First-principles data

Task: estimate the r²SCAN+rVV10 with HSE06 band edges result for F-43m BAs(111)B on Fd-3m Si(111), fit 3.
Answer: valence-band edge of BAs above that of Si 0.202 eV and conduction-band edge of BAs above that of Si 0.841 eV